{"compound": "amorphous Hf67Al33 oxynitride with 14% N", "method": "r2SCAN+rVV10", "remark": "a learned potential made the glass; this method failed its lab check; its conductivities tend to be low", "Allen-Feldman thermal conductivity at 600 K [W/(m·K)]": 0.999}
{"compound": "amorphous Ge12As17Sb27Se44", "method": "r2SCAN+rVV10", "remark": "a learned potential made the glass; this method failed its lab check; its conductivities tend to be low", "Allen-Feldman thermal conductivity at 100 K [W/(m·K)]": 0.136, "Allen-Feldman thermal conductivity at 150 K [W/(m·K)]": 0.143, "Allen-Feldman thermal conductivity at 200 K [W/(m·K)]": 0.147, "Allen-Feldman thermal conductivity at 250 K [W/(m·K)]": 0.148, "Allen-Feldman thermal conductivity at 400 K [W/(m·K)]": 0.150, "Allen-Feldman thermal conductivity at 500 K [W/(m·K)]": 0.150}
{"compound": "amorphous (BaO)0.1(TeO2)0.9", "method": "r2SCAN+rVV10", "remark": "a learned potential made the glass; this method failed its lab check; its conductivities tend to be low", "Allen-Feldman thermal conductivity at 100 K [W/(m·K)]": 0.290, "Allen-Feldman thermal conductivity at 150 K [W/(m·K)]": 0.366, "Allen-Feldman thermal conductivity at 200 K [W/(m·K)]": 0.418, "Allen-Feldman thermal conductivity at 250 K [W/(m·K)]": 0.455, "Allen-Feldman thermal conductivity at 400 K [W/(m·K)]": 0.517, "Allen-Feldman thermal conductivity at 500 K [W/(m·K)]": 0.536}
{"compound": "amorphous 60.5SiO2·16.3B2O3·14GeO2·9.3SrO", "method": "r2SCAN+rVV10", "remark": "a learned potential made the glass; this method failed its lab check; its conductivities tend to be low", "Allen-Feldman thermal conductivity at 600 K [W/(m·K)]": 0.800}
{"compound": "amorphous 81.8TiO2·10.5Ta2O5·7.7BaO", "method": "r2SCAN+rVV10", "remark": "a learned potential made the glass; this method failed its lab check; its conductivities tend to be low", "Allen-Feldman thermal conductivity at 100 K [W/(m·K)]": 0.431, "Allen-Feldman thermal conductivity at 150 K [W/(m·K)]": 0.625, "Allen-Feldman thermal conductivity at 200 K [W/(m·K)]": 0.769, "Allen-Feldman thermal conductivity at 250 K [W/(m·K)]": 0.873, "Allen-Feldman thermal conductivity at 400 K [W/(m·K)]": 1.04, "Allen-Feldman thermal conductivity at 500 K [W/(m·K)]": 1.10}
{"compound": "amorphous Ge48Se15S37", "method": "r2SCAN+rVV10", "remark": "a learned potential made the glass; this method failed its lab check; its conductivities tend to be low", "Allen-Feldman thermal conductivity at 100 K [W/(m·K)]": 0.193, "Allen-Feldman thermal conductivity at 150 K [W/(m·K)]": 0.214, "Allen-Feldman thermal conductivity at 200 K [W/(m·K)]": 0.223, "Allen-Feldman thermal conductivity at 250 K [W/(m·K)]": 0.228, "Allen-Feldman thermal conductivity at 400 K [W/(m·K)]": 0.234, "Allen-Feldman thermal conductivity at 500 K [W/(m·K)]": 0.236}
{"compound": "amorphous 60.6SiO2·18.7B2O3·10.3Al2O3·10.3GeO2", "method": "r2SCAN+rVV10", "remark": "a learned potential made the glass; this method failed its lab check; its conductivities tend to be low", "Allen-Feldman thermal conductivity at 600 K [W/(m·K)]": 0.887}
{"compound": "amorphous Ge14Te16Se23S47", "method": "r2SCAN+rVV10", "remark": "a learned potential made the glass; this method failed its lab check; its conductivities tend to be low", "Allen-Feldman thermal conductivity at 600 K [W/(m·K)]": 0.138}
{"compound": "amorphous Si57H43 (at.%, mass density 1.873 g cm⁻³)", "method": "r2SCAN+rVV10", "remark": "a learned potential made the glass; this method failed its lab check; its conductivities tend to be low", "Allen-Feldman thermal conductivity at 100 K [W/(m·K)]": 0.289, "Allen-Feldman thermal conductivity at 150 K [W/(m·K)]": 0.362, "Allen-Feldman thermal conductivity at 200 K [W/(m·K)]": 0.409, "Allen-Feldman thermal conductivity at 250 K [W/(m·K)]": 0.441, "Allen-Feldman thermal conductivity at 400 K [W/(m·K)]": 0.490, "Allen-Feldman thermal conductivity at 500 K [W/(m·K)]": 0.505}
{"compound": "amorphous Al0.7Hf0.18Si0.12O0.66N0.66", "method": "r2SCAN+rVV10", "remark": "a learned potential made the glass; this method failed its lab check; its conductivities tend to be low", "Allen-Feldman thermal conductivity at 600 K [W/(m·K)]": 1.40}
{"compound": "amorphous Hf79Ba12Al9 oxide", "method": "r2SCAN+rVV10", "remark": "a learned potential made the glass; this method failed its lab check; its conductivities tend to be low", "Allen-Feldman thermal conductivity at 100 K [W/(m·K)]": 0.367, "Allen-Feldman thermal conductivity at 150 K [W/(m·K)]": 0.498, "Allen-Feldman thermal conductivity at 200 K [W/(m·K)]": 0.599, "Allen-Feldman thermal conductivity at 250 K [W/(m·K)]": 0.674, "Allen-Feldman thermal conductivity at 400 K [W/(m·K)]": 0.796, "Allen-Feldman thermal conductivity at 500 K [W/(m·K)]": 0.835}
{"compound": "amorphous 68.4SiO2·19.1B2O3·12.5P2O5", "method": "r2SCAN+rVV10", "remark": "a learned potential made the glass; this method failed its lab check; its conductivities tend to be low", "Allen-Feldman thermal conductivity at 100 K [W/(m·K)]": 0.385, "Allen-Feldman thermal conductivity at 150 K [W/(m·K)]": 0.528, "Allen-Feldman thermal conductivity at 200 K [W/(m·K)]": 0.631, "Allen-Feldman thermal conductivity at 250 K [W/(m·K)]": 0.708, "Allen-Feldman thermal conductivity at 400 K [W/(m·K)]": 0.852, "Allen-Feldman thermal conductivity at 500 K [W/(m·K)]": 0.908}
{"compound": "amorphous Ge15Si21Te56Se8", "method": "r2SCAN+rVV10", "remark": "a learned potential made the glass; this method failed its lab check; its conductivities tend to be low", "Allen-Feldman thermal conductivity at 600 K [W/(m·K)]": 0.124}
{"compound": "amorphous Si49H40N11 at 1.806 g/cm³", "method": "r2SCAN+rVV10", "remark": "a learned potential made the glass; this method failed its lab check; its conductivities tend to be low", "Allen-Feldman thermal conductivity at 100 K [W/(m·K)]": 0.259, "Allen-Feldman thermal conductivity at 150 K [W/(m·K)]": 0.330, "Allen-Feldman thermal conductivity at 200 K [W/(m·K)]": 0.375, "Allen-Feldman thermal conductivity at 250 K [W/(m·K)]": 0.405, "Allen-Feldman thermal conductivity at 400 K [W/(m·K)]": 0.452, "Allen-Feldman thermal conductivity at 500 K [W/(m·K)]": 0.467}
{"compound": "amorphous 42.1Ta2O5·16.7La2O3·28.6SiO2·12.7TiO2", "method": "r2SCAN+rVV10", "remark": "a learned potential made the glass; this method failed its lab check; its conductivities tend to be low", "Allen-Feldman thermal conductivity at 600 K [W/(m·K)]": 0.750}
{"compound": "amorphous SiO0.545N0.97", "method": "r2SCAN+rVV10", "remark": "a learned potential made the glass; this method failed its lab check; its conductivities tend to be low", "Allen-Feldman thermal conductivity at 100 K [W/(m·K)]": 0.468, "Allen-Feldman thermal conductivity at 150 K [W/(m·K)]": 0.754, "Allen-Feldman thermal conductivity at 200 K [W/(m·K)]": 0.975, "Allen-Feldman thermal conductivity at 250 K [W/(m·K)]": 1.14, "Allen-Feldman thermal conductivity at 400 K [W/(m·K)]": 1.45, "Allen-Feldman thermal conductivity at 500 K [W/(m·K)]": 1.55}
{"compound": "amorphous As14Te27Se59", "method": "r2SCAN+rVV10", "remark": "a learned potential made the glass; this method failed its lab check; its conductivities tend to be low", "Allen-Feldman thermal conductivity at 100 K [W/(m·K)]": 0.129, "Allen-Feldman thermal conductivity at 150 K [W/(m·K)]": 0.134, "Allen-Feldman thermal conductivity at 200 K [W/(m·K)]": 0.136, "Allen-Feldman thermal conductivity at 250 K [W/(m·K)]": 0.137, "Allen-Feldman thermal conductivity at 400 K [W/(m·K)]": 0.138, "Allen-Feldman thermal conductivity at 500 K [W/(m·K)]": 0.139}
{"compound": "amorphous (La2O3)0.77(Lu2O3)0.23", "method": "r2SCAN+rVV10", "remark": "a learned potential made the glass; this method failed its lab check; its conductivities tend to be low", "Allen-Feldman thermal conductivity at 100 K [W/(m·K)]": 0.436, "Allen-Feldman thermal conductivity at 150 K [W/(m·K)]": 0.558, "Allen-Feldman thermal conductivity at 200 K [W/(m·K)]": 0.633, "Allen-Feldman thermal conductivity at 250 K [W/(m·K)]": 0.680, "Allen-Feldman thermal conductivity at 400 K [W/(m·K)]": 0.746, "Allen-Feldman thermal conductivity at 500 K [W/(m·K)]": 0.764}
{"compound": "amorphous As36S33Se31", "method": "r2SCAN+rVV10", "remark": "a learned potential made the glass; this method failed its lab check; its conductivities tend to be low", "Allen-Feldman thermal conductivity at 600 K [W/(m·K)]": 0.157}
{"compound": "amorphous Sb33Ge14Se53", "method": "r2SCAN+rVV10", "remark": "a learned potential made the glass; this method failed its lab check; its conductivities tend to be low", "Allen-Feldman thermal conductivity at 100 K [W/(m·K)]": 0.145, "Allen-Feldman thermal conductivity at 150 K [W/(m·K)]": 0.153, "Allen-Feldman thermal conductivity at 200 K [W/(m·K)]": 0.156, "Allen-Feldman thermal conductivity at 250 K [W/(m·K)]": 0.158, "Allen-Feldman thermal conductivity at 400 K [W/(m·K)]": 0.160, "Allen-Feldman thermal conductivity at 500 K [W/(m·K)]": 0.160}
{"compound": "amorphous 52.7Al2O3·47.3SiO2", "method": "r2SCAN+rVV10", "remark": "a learned potential made the glass; this method failed its lab check; its conductivities tend to be low", "Allen-Feldman thermal conductivity at 100 K [W/(m·K)]": 0.503, "Allen-Feldman thermal conductivity at 150 K [W/(m·K)]": 0.766, "Allen-Feldman thermal conductivity at 200 K [W/(m·K)]": 0.964, "Allen-Feldman thermal conductivity at 250 K [W/(m·K)]": 1.11, "Allen-Feldman thermal conductivity at 400 K [W/(m·K)]": 1.36, "Allen-Feldman thermal conductivity at 500 K [W/(m·K)]": 1.44}
{"compound": "amorphous Al66Nb27Hf7 oxide", "method": "r2SCAN+rVV10", "remark": "a learned potential made the glass; this method failed its lab check; its conductivities tend to be low", "Allen-Feldman thermal conductivity at 600 K [W/(m·K)]": 1.39}
{"compound": "amorphous C95H5 (at.%, mass density 3.457 g cm⁻³)", "method": "r2SCAN+rVV10", "remark": "a learned potential made the glass; the glass is under strong stress; this method failed its lab check; its conductivities tend to be low", "Allen-Feldman thermal conductivity at 600 K [W/(m·K)]": 4.47}
{"compound": "amorphous (ZrO2)0.67(HfO2)0.25(SiO2)0.08", "method": "r2SCAN+rVV10", "remark": "a learned potential made the glass; this method failed its lab check; its conductivities tend to be low", "Allen-Feldman thermal conductivity at 100 K [W/(m·K)]": 0.442, "Allen-Feldman thermal conductivity at 150 K [W/(m·K)]": 0.636, "Allen-Feldman thermal conductivity at 200 K [W/(m·K)]": 0.777, "Allen-Feldman thermal conductivity at 250 K [W/(m·K)]": 0.877, "Allen-Feldman thermal conductivity at 400 K [W/(m·K)]": 1.03, "Allen-Feldman thermal conductivity at 500 K [W/(m·K)]": 1.08}